| Crystal | Symmetry | Case | Functional | Result |
|---|---|---|---|---|
| Cu₂InScSe₃S | P1, triclinic | - | LDA | theoretical band-gap energy 0.87 eV |
| Mg2CdZn3S6 | P3m1 | - | r2SCAN | atomic volume 17.4 Å3/atom |
| Ba₂AuAs | R3̄m, rhombohedral | - | r2SCAN+D3(BJ) | theoretical smallest direct gap 0.808 eV |
| BaGeF₆ | R3̄, rhombohedral | - | HSE06 | lowest optical-branch frequency at the BZ center (negative for an imaginary mode) 64.07 cm⁻¹ |
| ZrTiCu | I4mm | - | r2SCAN | N(E) within ~0.2 eV of E_F 0.564 states/eV per atom; mean Fermi speed 3.446 10⁵ m/s |
| Sr₂Ru₄Ge₂AsP | Amm2, orthorhombic | -1% biaxial strain in the (100) plane | AM05 | theoretical band-gap energy 0.00 eV |
| Mg2HgZn3Se6 | P3m1 | - | r2SCAN-L | conduction-band effective mass 0.13 m₀ |
| K₂NaSb | F4̄3m, cubic | - | RPA@r2SCAN | formation energy -0.53 eV atom⁻¹ |
| InGa₃PSb₃ | R3m, rhombohedral | - | PET-OMat-S (machine-learned potential) | atomic volume 29.1 Å3/atom |
| Ag4SnSb | P4/mmm | +0.5% biaxial strain in the (110) plane | PET-MAD-S 1.6 (machine-learned potential) | strain energy E_s 0.272 meV/atom; average in-plane normal stress (+ tensile, − compressive) 0.457 GPa |
| InGa₅PSb₅ | P3m1, trigonal | - | r2SCAN | formation energy -0.20 eV atom⁻¹ |
| B2PAs | P-4m2 | +1.5% shear strain between [100] and [001] | PET-MAD-S 1.6 (machine-learned potential) | strain energy E_s 1.474 meV/atom; shearing stress (τ) 2.480 GPa |